Computed values

* PtTe2 on ZnPS3: r2SCAN+rVV10 with HSE06 band edges (remark: this method failed a lab check: barrier for holes) valence band offset Ev(ZnPS3) − Ev(PtTe2) -2.252 eV
* tetragonal HfO2 (001) with a cubic ErAs (100) overlayer: r2SCAN+rVV10 (remark: this method failed a lab check: work of separation) interface separation energy 0.89 J m-2
* cubic SrTiO3 (100) with a cubic TaIr3 (100) overlayer: r2SCAN+rVV10 (remark: this method failed a lab check: work of separation) interface separation energy 3.54 J m-2
* ScIr on GaAs(110): r2SCAN interface energy 0.57 J m-2
* Cmcm YSi(010) on Pm-3m CuAu3(111): r2SCAN+rVV10 interface separation energy 2.36 J m-2, closest atomic contact across the interface 2.37 Å, contact potential difference V_CPD -2.58 eV
* trigonal SrMg2N2 (0001) on top of cubic PbS (100): r2SCAN+rVV10 with HSE06 band edges valence band offset Ev(SrMg2N2) − Ev(PbS) -0.07 eV
* WSeS/MoTe2 van der Waals heterostructure: HSE06 with r2SCAN's spin-orbit shift calculated energy gap of MoTe2 1.367 eV, calculated energy gap of WSeS 1.904 eV
* tetragonal HfO2 (100) with a cubic CoSi (110) overlayer: r2SCAN+rVV10 (remark: this method failed a lab check: work of separation) interface separation energy 1.41 J m-2
* nitrogen replacing silicon at the interface between type-B NiSi2(111) and Si(111), 1.95×10¹⁴ per cm²: HSE06 (remark: another sort of site lies lower; an idealized interface; the same calculation in r2SCAN failed its lab check) n-type SBH 0.79 eV, hole Schottky barrier height 0.36 eV
* 1L BiOBr supported on Au (100): r2SCAN+rVV10 with HSE06 band edges (remark: this method failed a lab check: a barrier's change between two contacts, against spectra) barrier height ΦBp 3.306 eV
* Ba3Lu deposited on Al2O3: r2SCAN (remark: a learned potential made the glass) Φm,vac (separated metal slab) 2.333 eV
* cubic Sc2O3 (110) with a cubic Ag (110) overlayer: r2SCAN+rVV10 (remark: this method failed a lab check: work of separation) interface separation energy 0.90 J m-2
* AuGa2 on 6H-SiC(000-1): r2SCAN interface energy 1.48 J m-2
* monoclinic Ta2O5 (100) with a hexagonal LaCu2 (0001) overlayer: r2SCAN+rVV10 (remark: this method failed a lab check: work of separation) interface separation energy 1.71 J m-2
* C49-TiSi2(131)/Si(111) interface with Al substituted for Si, 1.3×10¹⁴ per cm²: r2SCAN (remark: an idealized interface; this method failed its lab check) n-type SBH 0.61 eV, hole Schottky barrier height 0.17 eV
* cubic Si (100) with a tetragonal AgIn5Se8 (001) overlayer: r2SCAN+rVV10 closest atomic contact across the interface 2.25 Å, interfacial dipole energy 0.54 eV
* rhombohedral Sr2NI (10-11) with a cubic LaMg (100) overlayer: r2SCAN+rVV10 (remark: this method failed a lab check: work of separation) interface separation energy 0.75 J m-2
* 1L InSe supported on IrTe2: r2SCAN+rVV10 work function Φ of the contact 5.115 eV
* cubic BeSe (111)A with an orthorhombic Ag3PS4 (010) overlayer: r2SCAN+rVV10 interface separation energy 0.67 J m-2, closest atomic contact across the interface 2.15 Å, interfacial dipole energy 0.37 eV
* Sc on ZnSe(001): r2SCAN with HSE06 band edges (remark: this method failed a lab check: a barrier's change between two contacts on one III–V crystal; this method failed a lab check: a barrier's change between two nitrides or other such compounds on Si or Ge) barrier height ΦBn 0.63 eV, barrier height ΦBp 1.66 eV
* H-terminated diamond (111)/YZn12 interface: r2SCAN interface energy -0.03 J m-2
* Ta (110) in contact with Ta2O5 (110): r2SCAN+rVV10 with HSE06 band edges barrier height ΦBn 0.67 eV [experiment: Ta on Ta2O5: Schottky barrier for electrons = 1.1 eV (film, 298 K, gas-anodized oxide, Schottky emission)]
* cubic La2Hf2O7 (110) with a cubic GaAs (110) overlayer: r2SCAN+rVV10 interface separation energy 0.81 J m-2, closest atomic contact across the interface 1.92 Å, interfacial dipole energy 1.77 eV
* CoSi2 on AlN(10-10): r2SCAN with HSE06 band edges (remark: this method failed its lab check) barrier height ΦBn 2.59 eV, barrier height ΦBp 3.02 eV